Computed values

Calculations on neutral Na on the K site (Na_K) in KNa₂O₃PS (Cm, monoclinic) (32-atom cell, chemical potentials of the pure elements) with MACE-MPA-0 (machine-learned potential) yield a formation energy of 0.4 eV. With PBEsol, we obtain for the Co-Ga compound Co₈Ga (I4/mmm, tetragonal) a lowest optical phonon at the zone centre (negative if imaginary) of 151.1 cm⁻¹.